Simulation summary

| Crystal | Theory | Shortest distance to an Co atom at the most stable adsorption site [Å] | Δz from the clean surface's topmost atom, at the most stable binding site [Å] | Bader charge at the most stable site [e] | abs(μ_spin) on the adatom (Hirshfeld, lowest site) [μB] |
|---|---|---|---|---|---|
| a single Y adatom on Co(0001) | RPBE | 2.57 | 2.07 | 1.26 | 0.45 |